Relaxed structures from a DFT study of a neutral Sb atom on Si's site in Br-covered Si(001)-2×1

They can include metastable forms and reference structures, such as a clean host or a free molecule. Learned potentials proposed many of the starting structures, and made any amorphous part.

A slab (Br16H32SbSi223), relaxed in r2SCAN+rVV10 with the first 64 atoms held:
272
Lattice="15.3748 0 0 0 15.3748 0 0 0 32.5" pbc="T T F"
H 1.133 1.922 6
H 2.711 1.922 6
H 4.977 1.922 6
H 6.554 1.922 6
H 8.82 1.922 6
H 10.398 1.922 6
H 12.664 1.922 6
H 14.242 1.922 6
H 1.133 5.766 6
H 2.711 5.766 6
H 4.977 5.766 6
H 6.554 5.766 6
H 8.82 5.766 6
H 10.398 5.766 6
H 12.664 5.766 6
H 14.242 5.766 6
H 1.133 9.609 6
H 2.711 9.609 6
H 4.977 9.609 6
H 6.554 9.609 6
H 8.82 9.609 6
H 10.398 9.609 6
H 12.664 9.609 6
H 14.242 9.609 6
H 1.133 13.453 6
H 2.711 13.453 6
H 4.977 13.453 6
H 6.554 13.453 6
H 8.82 13.453 6
H 10.398 13.453 6
H 12.664 13.453 6
H 14.242 13.453 6
Si 0 1.922 6.968
Si 3.844 1.922 6.968
Si 7.687 1.922 6.968
Si 11.531 1.922 6.968
Si 0 5.766 6.968
Si 3.844 5.766 6.968
Si 7.687 5.766 6.968
Si 11.531 5.766 6.968
Si 0 9.609 6.968
Si 3.844 9.609 6.968
Si 7.687 9.609 6.968
Si 11.531 9.609 6.968
Si 0 13.453 6.968
Si 3.844 13.453 6.968
Si 7.687 13.453 6.968
Si 11.531 13.453 6.968
Si 0 0 8.327
Si 3.844 0 8.327
Si 7.687 0 8.327
Si 11.531 0 8.327
Si 0 3.844 8.327
Si 3.844 3.844 8.327
Si 7.687 3.844 8.327
Si 11.531 3.844 8.327
Si 0 7.687 8.327
Si 3.844 7.687 8.327
Si 7.687 7.687 8.327
Si 11.531 7.687 8.327
Si 0 11.531 8.327
Si 3.844 11.531 8.327
Si 7.687 11.531 8.327
Si 11.531 11.531 8.327
Si 1.922 0.001 9.68
Si 5.765 0 9.687
Si 9.609 0 9.681
Si 13.453 0 9.687
Si 1.922 3.844 9.681
Si 5.765 3.844 9.687
Si 9.609 3.844 9.681
Si 13.453 3.844 9.687
Si 1.922 7.687 9.681
Si 5.765 7.688 9.687
Si 9.609 7.687 9.681
Si 13.453 7.688 9.687
Si 1.922 11.53 9.68
Si 5.765 11.531 9.687
Si 9.609 11.531 9.681
Si 13.453 11.531 9.687
Si 1.922 1.922 11.038
Si 5.765 1.922 11.049
Si 9.609 1.922 11.038
Si 13.454 1.922 11.049
Si 1.922 5.766 11.037
Si 5.765 5.766 11.048
Si 9.609 5.766 11.038
Si 13.454 5.765 11.048
Si 1.922 9.609 11.038
Si 5.765 9.609 11.049
Si 9.609 9.609 11.038
Si 13.454 9.609 11.049
Si 1.922 13.453 11.033
Si 5.765 13.453 11.048
Si 9.609 13.453 11.037
Si 13.454 13.453 11.048
Si 0.007 1.922 12.403
Si 3.837 1.922 12.403
Si 7.694 1.922 12.402
Si 11.525 1.921 12.402
Si 0.007 5.765 12.402
Si 3.837 5.766 12.402
Si 7.693 5.766 12.402
Si 11.526 5.765 12.402
Si 0.007 9.609 12.403
Si 3.836 9.609 12.403
Si 7.693 9.61 12.402
Si 11.525 9.61 12.402
Si 0.009 13.453 12.398
Si 3.835 13.453 12.398
Si 7.693 13.453 12.401
Si 11.525 13.453 12.401
Si 7.697 -0.001 13.76
Si 11.522 -0.001 13.76
Si 0.011 3.844 13.762
Si 3.832 3.844 13.762
Si 7.696 3.844 13.76
Si 11.523 3.843 13.76
Si 0.011 7.687 13.762
Si 3.832 7.687 13.762
Si 7.696 7.688 13.76
Si 11.522 7.687 13.76
Si 0.013 11.534 13.759
Si 3.83 11.533 13.759
Si 7.696 11.532 13.76
Si 11.521 11.532 13.76
Si 0.014 15.373 13.759
Si 3.831 15.372 13.759
Si 1.922 0 15.144
Si 1.922 3.844 15.145
Si 5.765 3.844 15.099
Si 9.61 3.841 15.137
Si 13.454 3.843 15.099
Si 1.921 7.687 15.144
Si 5.765 7.688 15.099
Si 9.609 7.69 15.137
Si 13.454 7.687 15.099
Si 1.921 11.532 15.144
Si 5.761 11.537 15.094
Si 9.609 11.534 15.139
Si 13.456 11.537 15.094
Si 5.763 15.369 15.094
Si 9.61 15.372 15.139
Si 13.457 15.368 15.094
Si 5.756 1.916 16.442
Si 13.463 1.914 16.442
Si 5.755 9.617 16.442
Si 13.462 9.615 16.441
Si 1.923 1.922 16.513
Si 9.61 1.92 16.507
Si 1.922 5.766 16.514
Si 5.763 5.766 16.452
Si 9.609 5.766 16.504
Si 13.456 5.765 16.452
Si 1.921 9.609 16.513
Si 9.609 9.611 16.507
Si 1.922 13.453 16.513
Si 5.764 13.453 16.454
Si 9.609 13.453 16.513
Si 13.455 13.452 16.454
Si 3.875 1.922 17.844
Si 7.648 1.903 17.824
Si 11.572 1.906 17.824
Si 15.345 1.918 17.843
Si 3.876 5.767 17.846
Si 7.659 5.764 17.835
Si 11.56 5.767 17.835
Si 15.342 5.764 17.846
Si 3.874 9.614 17.843
Si 7.647 9.625 17.824
Si 11.571 9.628 17.824
Si 15.343 9.609 17.844
Si 3.875 13.455 17.845
Si 7.655 13.452 17.842
Si 11.564 13.454 17.842
Si 15.343 13.451 17.845
Si 3.888 0.002 19.205
Si 11.579 -0.001 19.205
Si 3.89 3.845 19.205
Si 7.61 3.827 19.174
Si 11.613 3.831 19.173
Si 15.33 3.84 19.203
Si 3.888 7.691 19.203
Si 7.605 7.7 19.173
Si 11.609 7.704 19.174
Si 15.328 7.686 19.205
Si 3.888 11.534 19.205
Si 7.639 11.532 19.205
Si 11.579 11.535 19.205
Si 15.33 11.529 19.205
Si 7.639 15.371 19.205
Si 15.33 15.372 19.205
Si 9.613 3.668 20.353
Si 9.606 7.864 20.353
Si 1.921 -0.001 20.472
Si 1.923 3.839 20.47
Si 1.92 7.692 20.47
Si 1.922 11.532 20.472
Si 9.61 11.548 20.468
Si 9.609 15.358 20.468
Si 5.763 3.838 20.664
Si 13.456 3.837 20.664
Si 5.762 7.694 20.664
Si 13.456 7.693 20.664
Si 5.763 11.535 20.656
Si 13.453 11.534 20.656
Si 5.766 15.372 20.656
Si 13.455 15.37 20.656
Si 1.922 1.92 21.8
Si 9.611 1.876 21.826
Si 1.922 5.766 21.79
Sb 9.609 5.766 21.796
Si 1.921 9.611 21.8
Si 9.607 9.655 21.827
Si 1.922 13.453 21.802
Si 9.609 13.453 21.808
Si 5.763 1.916 22.056
Si 13.458 1.915 22.056
Si 5.737 5.767 22.054
Si 13.482 5.764 22.054
Si 5.761 9.616 22.056
Si 13.456 9.615 22.056
Si 5.762 13.454 22.052
Si 13.456 13.452 22.052
Si 0.101 1.92 23.294
Si 3.744 1.918 23.293
Si 7.778 1.917 23.305
Si 11.444 1.913 23.306
Si 0.116 5.767 23.294
Si 3.727 5.764 23.294
Si 0.1 9.613 23.293
Si 3.743 9.611 23.293
Si 7.775 9.618 23.306
Si 11.44 9.614 23.305
Si 11.438 13.449 23.291
Si 0.098 13.455 23.293
Si 3.746 13.451 23.293
Si 7.78 13.457 23.291
Si 7.649 5.77 23.458
Si 11.57 5.761 23.458
Si 0.716 -0.001 24.506
Si 0.718 3.84 24.504
Si 3.128 3.837 24.504
Si 0.716 7.694 24.504
Si 3.127 7.691 24.504
Si 0.716 11.534 24.505
Si 3.127 11.532 24.506
Si 8.402 11.541 24.511
Si 10.813 11.537 24.511
Si 3.128 15.372 24.505
Si 8.405 15.369 24.511
Si 10.816 15.365 24.511
Si 8.401 3.819 24.553
Si 10.822 3.813 24.555
Si 8.397 7.718 24.555
Si 10.818 7.712 24.553
Br 3.862 -0.001 26.603
Br 15.355 0.004 26.602
Br 3.876 3.845 26.597
Br 15.349 3.851 26.599
Br 3.872 7.681 26.598
Br 15.343 7.686 26.598
Br 3.863 11.527 26.602
Br 7.67 11.545 26.609
Br 11.55 11.535 26.607
Br 15.357 11.532 26.603
Br 7.669 15.37 26.607
Br 11.548 15.36 26.608
Br 7.693 3.809 26.657
Br 11.531 3.803 26.659
Br 7.688 7.728 26.659
Br 11.526 7.721 26.657

A slab (Br16H32SbSi223), relaxed in r2SCAN+rVV10 with the first 64 atoms held:
272
Lattice="15.3748 0 0 0 15.3748 0 0 0 32.5" pbc="T T F"
H 1.133 1.922 6
H 2.711 1.922 6
H 4.977 1.922 6
H 6.554 1.922 6
H 8.82 1.922 6
H 10.398 1.922 6
H 12.664 1.922 6
H 14.242 1.922 6
H 1.133 5.766 6
H 2.711 5.766 6
H 4.977 5.766 6
H 6.554 5.766 6
H 8.82 5.766 6
H 10.398 5.766 6
H 12.664 5.766 6
H 14.242 5.766 6
H 1.133 9.609 6
H 2.711 9.609 6
H 4.977 9.609 6
H 6.554 9.609 6
H 8.82 9.609 6
H 10.398 9.609 6
H 12.664 9.609 6
H 14.242 9.609 6
H 1.133 13.453 6
H 2.711 13.453 6
H 4.977 13.453 6
H 6.554 13.453 6
H 8.82 13.453 6
H 10.398 13.453 6
H 12.664 13.453 6
H 14.242 13.453 6
Si 0 1.922 6.968
Si 3.844 1.922 6.968
Si 7.687 1.922 6.968
Si 11.531 1.922 6.968
Si 0 5.766 6.968
Si 3.844 5.766 6.968
Si 7.687 5.766 6.968
Si 11.531 5.766 6.968
Si 0 9.609 6.968
Si 3.844 9.609 6.968
Si 7.687 9.609 6.968
Si 11.531 9.609 6.968
Si 0 13.453 6.968
Si 3.844 13.453 6.968
Si 7.687 13.453 6.968
Si 11.531 13.453 6.968
Si 0 0 8.327
Si 3.844 0 8.327
Si 7.687 0 8.327
Si 11.531 0 8.327
Si 0 3.844 8.327
Si 3.844 3.844 8.327
Si 7.687 3.844 8.327
Si 11.531 3.844 8.327
Si 0 7.687 8.327
Si 3.844 7.687 8.327
Si 7.687 7.687 8.327
Si 11.531 7.687 8.327
Si 0 11.531 8.327
Si 3.844 11.531 8.327
Si 7.687 11.531 8.327
Si 11.531 11.531 8.327
Si 1.922 0 9.681
Si 5.766 0 9.686
Si 9.609 0 9.681
Si 13.453 0 9.683
Si 1.922 3.843 9.681
Si 5.766 3.843 9.687
Si 9.609 3.843 9.681
Si 13.453 3.843 9.686
Si 1.922 7.687 9.682
Si 5.766 7.687 9.687
Si 9.609 7.687 9.682
Si 13.453 7.687 9.686
Si 1.922 11.532 9.681
Si 5.766 11.532 9.687
Si 9.609 11.532 9.681
Si 13.453 11.532 9.686
Si 1.922 1.921 11.039
Si 5.766 1.921 11.049
Si 9.609 1.921 11.039
Si 13.453 1.919 11.045
Si 1.921 5.765 11.038
Si 5.766 5.765 11.048
Si 9.61 5.765 11.038
Si 13.453 5.765 11.047
Si 1.921 9.61 11.038
Si 5.765 9.61 11.048
Si 9.61 9.609 11.038
Si 13.453 9.609 11.047
Si 1.922 13.454 11.039
Si 5.765 13.454 11.049
Si 9.609 13.454 11.039
Si 13.453 13.456 11.045
Si 0.004 1.919 12.4
Si 3.838 1.92 12.403
Si 7.693 1.92 12.403
Si 11.527 1.918 12.4
Si 0.005 5.765 12.402
Si 3.837 5.764 12.402
Si 7.694 5.764 12.402
Si 11.526 5.764 12.402
Si 0.005 9.61 12.402
Si 3.837 9.611 12.402
Si 7.694 9.611 12.402
Si 11.526 9.61 12.402
Si 0.004 13.457 12.4
Si 3.838 13.455 12.403
Si 7.693 13.455 12.403
Si 11.527 13.456 12.4
Si 0.009 0 13.764
Si 3.834 0 13.765
Si 7.697 0 13.765
Si 11.522 0 13.764
Si 0.005 3.84 13.756
Si 3.833 3.842 13.76
Si 7.699 3.842 13.76
Si 11.527 3.839 13.756
Si 0.007 7.688 13.76
Si 3.832 7.687 13.759
Si 7.699 7.687 13.758
Si 11.524 7.687 13.76
Si 0.004 11.536 13.756
Si 3.833 11.533 13.76
Si 7.698 11.533 13.76
Si 11.526 11.535 13.756
Si 1.922 0.001 15.145
Si 5.765 0 15.105
Si 9.609 -0.001 15.145
Si 13.453 0 15.104
Si 1.916 3.834 15.132
Si 5.766 3.838 15.099
Si 9.616 3.833 15.132
Si 13.453 3.841 15.102
Si 1.92 7.688 15.139
Si 5.766 7.687 15.095
Si 9.611 7.687 15.139
Si 13.453 7.687 15.104
Si 1.915 11.542 15.132
Si 5.765 11.537 15.099
Si 9.615 11.541 15.132
Si 13.453 11.534 15.102
Si 5.766 5.765 16.444
Si 5.765 9.61 16.444
Si 1.921 1.922 16.515
Si 5.766 1.922 16.46
Si 9.611 1.92 16.515
Si 13.453 1.921 16.457
Si 1.905 5.756 16.496
Si 9.627 5.755 16.495
Si 13.453 5.764 16.455
Si 1.904 9.62 16.495
Si 9.626 9.619 16.496
Si 13.452 9.611 16.455
Si 1.92 13.455 16.515
Si 5.765 13.453 16.46
Si 9.61 13.453 16.515
Si 13.453 13.453 16.457
Si 3.874 1.92 17.848
Si 7.658 1.916 17.847
Si 11.563 1.921 17.847
Si 15.344 1.92 17.847
Si 3.861 5.731 17.813
Si 7.671 5.726 17.812
Si 11.565 5.763 17.847
Si 15.342 5.762 17.847
Si 3.86 9.649 17.812
Si 7.67 9.644 17.813
Si 11.564 9.613 17.847
Si 15.341 9.612 17.847
Si 3.873 13.458 17.847
Si 7.657 13.454 17.848
Si 11.562 13.454 17.847
Si 15.343 13.453 17.847
Si 3.731 7.691 19.085
Si 7.8 7.684 19.085
Si 3.886 0.002 19.213
Si 11.576 0.001 19.207
Si 15.33 -0.001 19.207
Si 3.882 3.839 19.214
Si 7.651 3.834 19.213
Si 11.581 3.843 19.208
Si 15.327 3.841 19.208
Si 11.594 7.688 19.204
Si 15.311 7.687 19.204
Si 3.88 11.54 19.213
Si 7.649 11.536 19.214
Si 11.579 11.533 19.208
Si 15.325 11.532 19.208
Si 7.644 15.372 19.213
Si 1.919 0.001 20.479
Si 9.612 -0.001 20.48
Si 1.916 3.839 20.479
Si 9.617 3.837 20.479
Si 1.88 7.689 20.495
Si 9.651 7.686 20.495
Si 1.914 11.538 20.479
Si 9.615 11.536 20.479
Si 5.765 0 20.662
Si 13.453 0 20.656
Si 5.767 3.804 20.658
Si 13.454 3.843 20.663
Sb 5.765 7.687 20.675
Si 13.453 7.687 20.668
Si 13.452 11.532 20.663
Si 5.764 11.571 20.658
Si 1.919 1.921 21.812
Si 9.613 1.919 21.812
Si 1.92 5.757 21.811
Si 9.613 5.754 21.812
Si 1.918 9.62 21.812
Si 9.611 9.618 21.811
Si 1.918 13.456 21.812
Si 9.613 13.454 21.812
Si 5.766 1.905 22.072
Si 13.453 1.918 22.052
Si 13.454 5.764 22.059
Si 13.452 9.611 22.059
Si 5.765 13.47 22.072
Si 13.452 13.456 22.052
Si 5.767 5.6 22.195
Si 5.764 9.774 22.195
Si 0.09 1.92 23.298
Si 3.741 1.919 23.305
Si 7.791 1.92 23.305
Si 11.442 1.915 23.299
Si 3.712 5.746 23.342
Si 7.82 5.747 23.342
Si 0.096 5.765 23.305
Si 11.437 5.76 23.306
Si 0.094 9.615 23.306
Si 3.711 9.628 23.342
Si 7.818 9.629 23.342
Si 11.435 9.61 23.305
Si 0.089 13.459 23.298
Si 3.74 13.454 23.305
Si 7.789 13.456 23.305
Si 11.441 13.454 23.298
Si 0.709 0.002 24.513
Si 3.12 0 24.514
Si 8.411 0 24.515
Si 0.695 3.836 24.521
Si 3.102 3.819 24.54
Si 8.431 3.82 24.54
Si 10.837 3.832 24.522
Si 0.71 7.69 24.517
Si 3.124 7.687 24.537
Si 8.408 7.688 24.537
Si 10.821 7.685 24.517
Si 0.693 11.543 24.521
Si 10.836 11.538 24.521
Si 3.1 11.554 24.54
Si 8.429 11.555 24.539
Si 10.822 15.372 24.513
Br 7.672 0.002 26.61
Br 15.353 0.005 26.612
Br 3.846 3.832 26.632
Br 7.684 3.835 26.631
Br 11.57 3.838 26.618
Br 15.335 3.847 26.617
Br 3.861 7.685 26.631
Br 7.673 7.689 26.632
Br 11.554 7.683 26.614
Br 15.353 7.692 26.615
Br 3.845 11.539 26.632
Br 7.683 11.543 26.631
Br 11.569 11.527 26.618
Br 15.335 11.537 26.618
Br 3.859 15.372 26.61
Br 11.553 15.37 26.612

A slab (Br16H32SbSi223), relaxed in r2SCAN+rVV10 with the first 64 atoms held:
272
Lattice="15.3748 0 0 0 15.3748 0 0 0 32.5" pbc="T T F"
H 1.133 1.922 6
H 2.711 1.922 6
H 4.977 1.922 6
H 6.554 1.922 6
H 8.82 1.922 6
H 10.398 1.922 6
H 12.664 1.922 6
H 14.242 1.922 6
H 1.133 5.766 6
H 2.711 5.766 6
H 4.977 5.766 6
H 6.554 5.766 6
H 8.82 5.766 6
H 10.398 5.766 6
H 12.664 5.766 6
H 14.242 5.766 6
H 1.133 9.609 6
H 2.711 9.609 6
H 4.977 9.609 6
H 6.554 9.609 6
H 8.82 9.609 6
H 10.398 9.609 6
H 12.664 9.609 6
H 14.242 9.609 6
H 1.133 13.453 6
H 2.711 13.453 6
H 4.977 13.453 6
H 6.554 13.453 6
H 8.82 13.453 6
H 10.398 13.453 6
H 12.664 13.453 6
H 14.242 13.453 6
Si 0 1.922 6.968
Si 3.844 1.922 6.968
Si 7.687 1.922 6.968
Si 11.531 1.922 6.968
Si 0 5.766 6.968
Si 3.844 5.766 6.968
Si 7.687 5.766 6.968
Si 11.531 5.766 6.968
Si 0 9.609 6.968
Si 3.844 9.609 6.968
Si 7.687 9.609 6.968
Si 11.531 9.609 6.968
Si 0 13.453 6.968
Si 3.844 13.453 6.968
Si 7.687 13.453 6.968
Si 11.531 13.453 6.968
Si 0 0 8.327
Si 3.844 0 8.327
Si 7.687 0 8.327
Si 11.531 0 8.327
Si 0 3.844 8.327
Si 3.844 3.844 8.327
Si 7.687 3.844 8.327
Si 11.531 3.844 8.327
Si 0 7.687 8.327
Si 3.844 7.687 8.327
Si 7.687 7.687 8.327
Si 11.531 7.687 8.327
Si 0 11.531 8.327
Si 3.844 11.531 8.327
Si 7.687 11.531 8.327
Si 11.531 11.531 8.327
Si 1.922 0 9.678
Si 5.766 0 9.687
Si 9.609 0 9.681
Si 13.453 0 9.686
Si 1.922 3.843 9.681
Si 5.766 3.843 9.687
Si 9.609 3.843 9.681
Si 13.453 3.843 9.687
Si 1.922 7.687 9.681
Si 5.766 7.688 9.687
Si 9.609 7.687 9.681
Si 13.453 7.687 9.687
Si 1.922 11.531 9.681
Si 5.765 11.532 9.687
Si 9.609 11.532 9.682
Si 13.453 11.531 9.687
Si 1.922 1.919 11.034
Si 5.766 1.921 11.049
Si 9.609 1.921 11.038
Si 13.453 1.921 11.049
Si 1.922 5.765 11.037
Si 5.765 5.765 11.049
Si 9.609 5.765 11.039
Si 13.454 5.765 11.049
Si 1.922 9.609 11.037
Si 5.765 9.61 11.049
Si 9.609 9.61 11.038
Si 13.454 9.609 11.049
Si 1.922 13.455 11.035
Si 5.765 13.454 11.049
Si 9.609 13.454 11.039
Si 13.453 13.453 11.049
Si 0.008 1.918 12.4
Si 3.835 1.918 12.4
Si 7.694 1.921 12.404
Si 11.525 1.92 12.403
Si 0.007 5.765 12.402
Si 3.836 5.765 12.403
Si 7.693 5.765 12.402
Si 11.525 5.764 12.402
Si 0.007 9.61 12.403
Si 3.836 9.61 12.403
Si 7.693 9.611 12.402
Si 11.525 9.61 12.403
Si 0.008 13.456 12.4
Si 3.835 13.456 12.4
Si 7.694 13.455 12.403
Si 11.524 13.454 12.403
Si 0.011 0 13.763
Si 3.833 0 13.763
Si 7.697 0 13.764
Si 11.521 -0.001 13.764
Si 0.015 3.839 13.756
Si 3.829 3.839 13.756
Si 7.697 3.843 13.761
Si 11.522 3.842 13.76
Si 0.013 7.687 13.76
Si 3.831 7.687 13.76
Si 7.695 7.688 13.759
Si 11.523 7.687 13.759
Si 0.015 11.535 13.756
Si 3.828 11.535 13.757
Si 7.696 11.533 13.761
Si 11.521 11.532 13.761
Si 1.922 0 15.145
Si 5.765 0 15.103
Si 9.609 0 15.144
Si 13.453 -0.001 15.103
Si 1.922 3.84 15.143
Si 5.759 3.833 15.091
Si 9.61 3.84 15.142
Si 13.459 3.832 15.091
Si 1.922 7.687 15.145
Si 5.764 7.688 15.098
Si 9.609 7.687 15.136
Si 13.455 7.687 15.098
Si 1.921 11.534 15.144
Si 5.759 11.542 15.091
Si 9.608 11.535 15.142
Si 13.459 11.541 15.091
Si 5.749 5.755 16.437
Si 13.471 5.754 16.437
Si 5.748 9.62 16.437
Si 13.47 9.619 16.437
Si 1.922 1.921 16.516
Si 5.763 1.921 16.457
Si 9.609 1.922 16.517
Si 13.455 1.919 16.457
Si 1.923 5.763 16.513
Si 9.61 5.768 16.507
Si 1.921 9.611 16.513
Si 9.609 9.607 16.507
Si 1.922 13.454 16.516
Si 5.763 13.455 16.457
Si 9.609 13.453 16.517
Si 13.455 13.454 16.457
Si 3.875 1.921 17.848
Si 7.656 1.917 17.846
Si 11.563 1.918 17.845
Si 15.345 1.917 17.848
Si 7.642 5.732 17.815
Si 11.578 5.734 17.816
Si 3.873 5.762 17.847
Si 15.347 5.759 17.846
Si 3.872 9.615 17.846
Si 7.641 9.641 17.816
Si 11.576 9.642 17.815
Si 15.346 9.612 17.847
Si 3.874 13.457 17.848
Si 7.655 13.456 17.845
Si 11.563 13.458 17.846
Si 15.344 13.454 17.848
Si 7.47 7.687 19.099
Si 11.749 7.688 19.099
Si 3.89 0.001 19.211
Si 7.641 -0.001 19.212
Si 11.578 0.001 19.212
Si 3.887 3.842 19.208
Si 7.634 3.835 19.211
Si 11.587 3.838 19.211
Si 15.333 3.839 19.208
Si 3.873 7.689 19.201
Si 15.346 7.685 19.201
Si 3.886 11.536 19.208
Si 7.632 11.536 19.211
Si 11.585 11.539 19.211
Si 15.331 11.532 19.208
Si 15.329 15.373 19.211
Si 1.922 0 20.477
Si 9.609 -0.001 20.478
Si 1.923 3.841 20.477
Si 9.61 3.798 20.463
Si 1.922 7.687 20.48
Sb 9.609 7.687 20.474
Si 1.921 11.534 20.477
Si 9.609 11.576 20.463
Si 5.766 0 20.665
Si 13.453 -0.001 20.665
Si 5.76 3.836 20.663
Si 13.459 3.836 20.664
Si 5.721 7.688 20.683
Si 13.497 7.686 20.682
Si 5.76 11.538 20.663
Si 13.458 11.538 20.663
Si 1.923 1.92 21.807
Si 9.61 1.906 21.822
Si 1.922 5.763 21.804
Si 1.922 9.611 21.803
Si 1.921 13.454 21.807
Si 9.609 13.468 21.822
Si 9.61 5.601 21.927
Si 9.609 9.773 21.926
Si 5.765 1.919 22.063
Si 13.454 1.918 22.063
Si 5.759 5.754 22.061
Si 13.461 5.753 22.063
Si 5.758 9.621 22.062
Si 13.46 9.62 22.061
Si 5.765 13.456 22.063
Si 13.453 13.455 22.063
Si 0.099 1.921 23.299
Si 3.746 1.919 23.3
Si 7.781 1.924 23.309
Si 11.438 1.919 23.309
Si 7.752 5.749 23.349
Si 0.104 5.764 23.301
Si 3.741 5.762 23.3
Si 0.103 9.612 23.3
Si 3.74 9.61 23.301
Si 7.751 9.631 23.349
Si 11.467 9.626 23.348
Si 0.098 13.455 23.299
Si 3.745 13.453 23.298
Si 7.78 13.455 23.309
Si 11.438 13.451 23.309
Si 11.468 5.744 23.35
Si 0.717 0.001 24.512
Si 8.404 0.002 24.518
Si 0.718 3.841 24.511
Si 3.128 3.839 24.512
Si 0.716 7.688 24.51
Si 3.127 7.686 24.51
Si 8.404 7.689 24.52
Si 10.816 7.685 24.521
Si 0.717 11.535 24.511
Si 3.126 11.533 24.511
Si 3.127 15.373 24.511
Si 10.816 15.372 24.518
Si 8.399 3.828 24.552
Si 10.819 3.824 24.552
Si 10.819 11.547 24.552
Si 8.399 11.55 24.552
Br 7.664 0.004 26.613
Br 15.348 0.004 26.606
Br 3.871 3.849 26.606
Br 7.668 3.821 26.649
Br 15.347 3.845 26.605
Br 3.87 7.679 26.604
Br 7.677 7.692 26.619
Br 11.546 7.685 26.618
Br 15.347 7.693 26.604
Br 3.87 11.533 26.605
Br 15.347 11.53 26.604
Br 7.669 11.556 26.65
Br 3.871 15.364 26.605
Br 11.556 15.37 26.612
Br 11.547 3.811 26.651
Br 11.546 11.549 26.651
